formula & space group & system & method & remark & width-normalized ballistic conductance at ΔEF = -0.2 eV [G₀/nm] & width-normalized ballistic conductance at ΔEF = -0.1 eV [G₀/nm] & width-normalized ballistic conductance at ΔEF = +0.1 eV [G₀/nm] & width-normalized ballistic conductance at ΔEF = +0.2 eV [G₀/nm] \\
\hline
Ni2Al3 & P-3m1 & free-standing 1.8 nm thick (10-10) film, 16 atomic layers, both faces Al-terminated, 300 K, current along [1-210] & RPBE on rescaled r2SCAN geometries & not checked against measurements & 12.1 & 11.2 & 12.3 & 12.6 \\